According to HSE06, Mn₄Pd₅ [I4/mmm, No. 139] (in the unit cell of Mn₄Co₅) has a calculated band-gap energy of 0.0 eV.
At the DD-r²SCANH level, MgSbTe2I [C2/m] shows a calculated lowest direct band-gap energy E_dir of 1.942 eV.
According to r²SCAN+rVV10, HfSn4Se10 [P-3m1] (+0.5% biaxial strain in the (0001) plane) has a harmonic mean of the directional hole effective masses of 0.804 m_e.
At the PBEsol level, Pb₂CoSbO₆ [Fm3̄m, No. 225] (remark: doubtful: the cells may be in different spin or electronic states, so their differences needn't come from the stated change) shows a V/N of 12 A^3/atom.
According to HSE06, Li₂BeSn [F4̄3m, No. 216] has a V/N of 15 A^3/atom.
At the HSE06 level, Sc₂YAlO₆ [R3̄, No. 148] shows a calculated lowest direct band-gap energy E_dir of 6.241 eV.
According to r²SCAN, Pt5Cu [P4/mmm] has a mean density of states in a window of roughly ±0.2 eV centred on EF of 1.393 states/eV per atom, a Voigt–Reuss–Hill shear modulus of 60.22 GPa, a modulus of elasticity (Hill average) of 167.3 GPa, an elastic constant C11 of 374.3 GPa, an elastic constant C12 of 181.2 GPa and an elastic constant C13 of 216.2 GPa.
At the PET-OMat-S (machine-learned potential) level, Pb3Zn3S2Te4 [P4mm] shows a formation energy from the elements of -0.2 eV atom⁻¹.